Calculated properties

reaction CHCHC* → C2H2* + C* on Al-terminated θ-CuAl2(001); rev-vdW-DF2 (remark: not checked against measurements); energy of reaction with all species adsorbed separately: 0.53 eV
the gas-phase reaction Ga(NEt2)3 + H2O → Ga(NEt2)2(OH) + HNEt2; CCSD(T)//PBE0-D3(BJ) (remark: not checked against measurements); heat of reaction at 298 K (ΔH, negative if exothermic): -23.6 kJ mol⁻¹
low-density amorphous InGaZnO4 (5.24 g/cm³), Zn atom (bonded to 5 O at 1.92 to 2.26 Å), defect-free, quenched sample 2; LAK on r2SCAN geometries (remark: such values missed their lab check; a learned potential made the glass); ⁶⁷Zn quadrupole coupling constant (C_Q): -13.6 MHz
clean Ir(111), intact adsorbed acetone, coverage 0.98 per nm²; r2SCAN on r2SCAN+rVV10 geometries; adsorbate-modified work function: 4.00 eV